First-principles data

crystal	space group	system	functional	remark	result	experiment
Cs2FCl	P4/mbm, tetragonal	-	DFT-PBEsol	-	highest zone-centre vibration of the computed cell 214.4 cm⁻¹	-
α-Ti	P63/mmc	neutral Ti vacancy, 36-atom cell, from the pure elements	MACE-MPA-0 (machine-learned potential)	-	formation energy 2.3 eV	Ti (P63/mmc): vacancy formation energy = 1.27 eV
SrKCO3F(11-20) surface	P-6m2, hexagonal	film 13.1 angstroms in thickness	DFT-r2SCAN	-	electron affinity 1.5 eV	-
A15 W(111) surface	-	film 4.0 angstroms in thickness	spline MEAM (force field)	-	surface energy 3.0 J/m2	W (Im-3m): mean surface energy = 2.8 J/m² (crystal-vapor)
MoSSe	P3m1, trigonal	-	MACE-MPA-0 (machine-learned potential)	doubtful: it includes the strain energy of another functional's geometry	formation energy -0.7 eV/atom	-
PtMnSb	-	(110)-oriented film, film thickness ~11 Å	DFT-PBE	-	magnetic moment 1.3 μB/atom	-
GeCrTe3	-	isolated sheet	DFT-r2SCAN	-	calculated widest gap near the Fermi level 0.731 eV; calculated gap between filled and empty levels 0.731 eV	-
AlBP2	Cm	-	DFT-r2SCAN	-	density of states at the Fermi level 0.131 states/eV per atom	-
AlAs	-	(110)-oriented film, thickness ~14 Å, N replacing the outermost As atoms	DFT-PBEsol	-	mean distance to the nearest neighbour 2.236 Å; height between the outermost atoms 10.65 Å; distance from a replaced site to the nearest atom of the rest of the film 1.860 Å	-
NbTaC	P3m1, trigonal	vanadium atom occupying a niobium lattice site, with 11.1% vanadium	LAK	-	density of states within about 0.4 eV of the Fermi level 0.280 states/eV per atom	-
ZnMgO2(110) surface	P4/mmm, tetragonal	film 10.6 angstroms in thickness	DFT-r2SCAN	-	electron affinity 2.8 eV	-
carobbiite (KF)	-	(001) facet, film 10.6 angstroms in thickness	PBE+D4	-	electron affinity 0.7 eV	-
chalcopyrite AgGaS2	I-42d	(110) surface, 8.0 Å film	HSE06@PBE	-	ionization potential 6.8 eV	-
GaCuTe2	R-3m, rhombohedral	point defect Pb_Cu, 1/7 substitution	DFT-PBE	-	substitution energy -0.1 eV	-
TiAl2	-	(010) film, about 12 Å thick, with Co for the outermost Al	DFT-PBE	doubtful	largest spin moment on one atom 0.350 μB	-
GeBi2Te4	R3m	sheet, 2 layers	LDA+SOC	doubtful	work function 5.4 eV	-
Al3P2As	P3m1	(11-20) surface, 3.9 Å film	DFT-PBEsol	-	electron affinity 3.8 eV	-
AlTi(11-20) surface	P-6m2, hexagonal	film 7.1 angstroms in thickness	DFT-PBEsol	-	work function 3.5 eV	-
LiNa2AgO2	C2/c	-	PBEsol+D3	-	bulk modulus 54 GPa	-
MoSi2	-	(001)-oriented film, thickness ~8 Å, As replacing the outermost Si atoms	optB86b-vdW	-	calculated band gap 0.0 eV	-
PbSe	-	(110)-oriented film, film thickness ~15 Å	LAK	-	ionization potential 4.5 eV	-
TiHfN(100) surface	Cmmm, orthorhombic	film 7.0 angstroms in thickness	DFT-PBEsol	-	work function 3.6 eV	-
FeMnTe2(10-10) surface	P-3m1, trigonal	film 10.8 angstroms in thickness	DFT-PBE	doubtful	density of states within about 0.2 eV of the Fermi level 0.699 states/eV per atom; spin polarisation near the Fermi level -7.34 %	-
WHfO5	Pm, monoclinic	with -1% equibiaxial strain parallel to (001) in the ordered crystal's frame	DFT-PBEsol	-	lattice constant a 3.836 Å; lattice constant b 3.757 Å; lattice constant c 6.576 Å	-
TiZrHfN3(010) surface	Imm2, orthorhombic	film 6.7 angstroms in thickness	revPBE	-	work function 2.0 eV	-
TlAgSe(010) surface	Pnma, orthorhombic	film 11.5 angstroms in thickness	r²SCAN+SOC	doubtful: it includes the strain energy of another functional's geometry	surface energy 0.3 J/m2	-
FeMn3	Pm-3m, cubic	-	DFT-PBEsol	-	volume 10 Å³/atom	-
NbSiC2(11-20) surface	R3m, rhombohedral	film 4.8 angstroms in thickness	DFT-PBE	-	mean distance to the nearest neighbour 1.894 Å; distance between the film's outermost nuclei 3.342 Å; shortest distance between two atoms 1.824 Å	-
AgSe3	Im-3m, cubic	-	DFT-PBEsol	doubtful	density of states within about 0.4 eV of the Fermi level 0.461 states/eV per atom	-
Hf5CPN3	Cm, monoclinic	-	PET-OMat-S (machine-learned potential)	-	bulk modulus 216 GPa	-
Cd4PbSe5	Imm2, orthorhombic	-	DFT-r2SCAN	doubtful: it includes the strain energy of another functional's geometry	formation energy -0.7 eV/atom	-
Pd2CoCuIn8	P422	-	DFT-PBEsol	-	calculated band gap 0.0 eV	-